Calculated properties

When a neutral Zr vacancy defect (site 2 of 3) in ordered Zr0.75Ti0.25As (No. 156) (32-site supercell) is calculated with optB86b-vdW, the electronic density of states near the Fermi level (within about 0.4 eV) is 0.463 states/eV per atom.

We ran TASK on Ga incorporated on the Al sublattice (12-fold site) in Al3C (No. 166) (1 in every 21 substituted) and found that its electronic density of states near the Fermi level (within about 0.4 eV) is 0.211 states/eV per atom.

We ran r²SCAN+SOC on Se incorporated on the S sublattice in Ti3AgS6 (No. 163) (1 in every 24 substituted) and found that its electronic density of states near the Fermi level (within about 0.4 eV) is 0.461 states/eV per atom.

We ran v2-sregTM on a neutral Pd vacancy defect (site 1 of 2) in PtPd3Se8 (No. 12) (36-site supercell) and found that its electronic density of states near the Fermi level (within about 0.4 eV) is 0.366 states/eV per atom.

When a neutral Ca vacancy defect (site 2 of 2) in ordered Ca4As2.5P0.5 (No. 82) (28-site supercell) is calculated with GGA-PBEsol, the electronic density of states near the Fermi level (within about 0.4 eV) is 0.265 states/eV per atom.

When Ti2WGe2 (No. 127) is calculated with SG4, the electronic density of states near the Fermi level (within about 0.4 eV) is 0.451 states/eV per atom.

We ran r²SCAN on ZrRhAs (No. 157) (remark: doubtful: the average over energy may be far from the value at the Fermi level itself, and can even change the other way) and found that its electronic density of states near the Fermi level (within about 0.4 eV) is 0.501 states/eV per atom.

We ran DFT-LDA on Zn incorporated on the Sn sublattice in A15 niobium-three-tin (No. 223) (1 in every 8 substituted) (remark: doubtful: the average over energy may be far from the value at the Fermi level itself, and can even change the other way) and found that its electronic density of states near the Fermi level (within about 0.4 eV) is 1.224 states/eV per atom.

We ran r²SCAN on Sb substituting for Si (site 1 of 2) in Ti2SiMoC4 (P3m1) (1 in 6) and found that its electronic density of states near the Fermi level (within about 0.4 eV) is 0.383 states/eV per atom.

When a neutral Ta-on-Co antisite in TaCo (P63/mmc) (36-atom cell) is calculated with HSE, the electronic density of states near the Fermi level (within about 0.4 eV) is 0.731 states/eV per atom.

We ran WC on a neutral Ge vacancy defect in SnGeSi (No. 164) (24-site supercell) and found that its electronic density of states near the Fermi level (within about 0.4 eV) is 0.289 states/eV per atom.

We ran HSE on Ti incorporated on the Hf sublattice in HfCuAl2 (No. 123) (1 in every 8 substituted) and found that its electronic density of states near the Fermi level (within about 0.4 eV) is 0.291 states/eV per atom.

When half-Heusler MgNiSb is calculated with HISS, the electronic density of states near the Fermi level (within about 0.4 eV) is 0.342 states/eV per atom.

We ran r²SCAN+rVV10 on Mn incorporated on the Ni sublattice (4-fold site) in Y2RuNi3Si4 (No. 115) (1 in every 12 substituted) and found that its electronic density of states near the Fermi level (within about 0.4 eV) is 0.384 states/eV per atom, its electron spin polarization in an energy window around E_F is -4.72 %, its net spin magnetic moment per cell is 2.577 μB and its largest on-site spin moment is 3.004 μB.

When La incorporated on the Nb sublattice (site 1 of 3) in niobium(IV) selenide (No. 187) (1 in every 12 substituted) is calculated with rVV10, the electronic density of states near the Fermi level (within about 0.4 eV) is 0.744 states/eV per atom.

We ran vdW-DF3-opt2 on Ba4Cu3O6Se (Im-3m) and found that its electronic density of states near the Fermi level (within about 0.4 eV) is 0.166 states/eV per atom.